[MACE-MPA-0 (machine-learned potential)] LaSm5IrSe2 (Amm2): volume = 26.6 Å³ per atom
[DFT (r2SCAN)] IrIn2BiO8 (Cmmm), -0.8% biaxial strain in the (001) plane: volume = 12.6 Å³ per atom
[revTPSS] Cs₂Cd₂AsBi (P4mm): volume = 35.1 Å³ per atom
[MACE-MPA-0 (machine-learned potential)] Cd2Hg2ZnTe5 (I-4m2): volume = 35.4 Å³ per atom